Compound	Symmetry	Case	Functional	Result
Ta4BeB3 (111)	Pmm2	slab: large	the study of adsorption in BEEF-vdW (on RPBE's structures)	Bayesian error estimate σ for the adsorption energy of oxygen (BEEF-vdW) 0.28 eV
Zr2AlN MAX phase (0001)	-	slab: large	the study of adsorption in BEEF-vdW (on RPBE's structures)	Bayesian error estimate σ for the adsorption energy of oxygen (BEEF-vdW) 0.38 eV
orthorhombic perovskite strontium molybdenum trioxide (101)	Imma	-	the study of adsorption in BEEF-vdW (on RPBE's structures)	Bayesian error estimate σ for the adsorption energy of oxygen (BEEF-vdW) 0.25 eV
Sc4Si2N (111)	Pbam	slab: large	the study of adsorption in BEEF-vdW (on RPBE's structures)	Bayesian error estimate σ for the adsorption energy of oxygen (BEEF-vdW) 0.47 eV
TaMo	Cmmm	(010) surface	the study of adsorption in BEEF-vdW (on RPBE's structures)	Bayesian error estimate σ for the adsorption energy of oxygen (BEEF-vdW) 0.18 eV; Bayesian error estimate σ for the adsorption energy of nitrogen (BEEF-vdW) 0.23 eV; BEEF-vdW ensemble uncertainty in the adsorption energy difference between N and O 0.27 eV
CdI2-type rhodium ditelluride (0001)	-	-	the study of adsorption in BEEF-vdW (on RPBE's structures)	Bayesian error estimate σ for the adsorption energy of oxygen (BEEF-vdW) 0.25 eV; BEEF-vdW ensemble spread in ΔE_ads(OOH) 0.23 eV; BEEF-vdW ensemble uncertainty in the adsorption energy difference between O and OOH 0.18 eV
GdPtAl2	Cmcm	(010) surface	the study of adsorption in BEEF-vdW (on RPBE's structures)	Bayesian error estimate σ for the adsorption energy of oxygen (BEEF-vdW) 0.37 eV
Hf4ZrN5	I4/m	(310) surface	the study of adsorption in BEEF-vdW (on RPBE's structures)	Bayesian error estimate σ for the adsorption energy of oxygen (BEEF-vdW) 0.39 eV
Co21Ga2B6 (111)	Fm-3m	-	the study of adsorption in BEEF-vdW (on RPBE's structures)	Bayesian error estimate σ for the adsorption energy of oxygen (BEEF-vdW) 0.23 eV
Sc4Sb3 (100)	I-43d	-	the study of adsorption in BEEF-vdW (on RPBE's structures)	Bayesian error estimate σ for the adsorption energy of oxygen (BEEF-vdW) 0.46 eV
silver subfluoride (Ag2F)	P-3m1	(01-11) surface	the study of adsorption in BEEF-vdW (on RPBE's structures)	Bayesian error estimate σ for the adsorption energy of oxygen (BEEF-vdW) 0.31 eV; BEEF-vdW ensemble spread in ΔE_ads(OOH) 0.38 eV; BEEF-vdW ensemble uncertainty in the adsorption energy difference between O and OOH 0.20 eV
beta-tantalum heminitride (11-21)	-	-	the study of adsorption in BEEF-vdW (on RPBE's structures)	Bayesian error estimate σ for the adsorption energy of oxygen (BEEF-vdW) 0.29 eV
ThCo2Ge2 (103)	I4/mmm	-	the study of adsorption in BEEF-vdW (on RPBE's structures)	Bayesian error estimate σ for the adsorption energy of oxygen (BEEF-vdW) 0.40 eV
Y3ZrN4 (201)	Cmmm	-	the study of adsorption in BEEF-vdW (on RPBE's structures)	Bayesian error estimate σ for the adsorption energy of oxygen (BEEF-vdW) 0.52 eV
Sr2NiSi (100)	Cmcm	slab: large	the study of adsorption in BEEF-vdW (on RPBE's structures)	Bayesian error estimate σ for the adsorption energy of oxygen (BEEF-vdW) 0.43 eV
Co19Si8B4 (111)	C2	-	the study of adsorption in BEEF-vdW (on RPBE's structures)	Bayesian error estimate σ for the adsorption energy of oxygen (BEEF-vdW) 0.16 eV
Sc2Pd (111)	Fd-3m	-	the study of adsorption in BEEF-vdW (on RPBE's structures)	Bayesian error estimate σ for the adsorption energy of oxygen (BEEF-vdW) 0.38 eV; BEEF-vdW ensemble spread in ΔE_ads(CO) 0.25 eV; BEEF-vdW ensemble uncertainty in the adsorption energy difference between O and CO 0.36 eV